Calculated properties

Task: estimate the rev-vdW-DF2 result for CH3O adsorbed on Ru(0001) precovered with 1.3 dmpd per nm² (1.59 nm² cell, dmpd: 2,4-dimethylpentadienyl) (remark: this method missed its lab check on clean surfaces; the clean surface's cell may differ in width).
Answer: change in E_ads with respect to the pristine surface (positive = less strongly bound) 0.15 eV

Task: estimate the r2SCAN+rVV10//rev-vdW-DF2 result for NH2NH on Ir(111) in the presence of preadsorbed EtCp (1.9 ligands/nm²) (A = 1.61 nm²) (remark: the same calculation in rev-vdW-DF2 missed its lab check on clean surfaces; the clean surface's cell may differ in width).
Answer: change in E_ads with respect to the pristine surface (positive = less strongly bound) 0.56 eV

Task: estimate the optB88-vdW//rev-vdW-DF2 result for RhCl(CO) adsorbed on O-precovered Rh(211) with 15.0 O atoms per nm² (A = 1.07 nm²) (remark: the same calculation in rev-vdW-DF2 missed its lab check on clean surfaces; the surface itself rearranges; the layer rearranges into a higher form than its reference, and a lower one may exist; the search may have missed a lower arrangement of the layer; it binds differently on the clean surface).
Answer: change in E_ads with respect to the pristine surface (positive = less strongly bound) 1.48 eV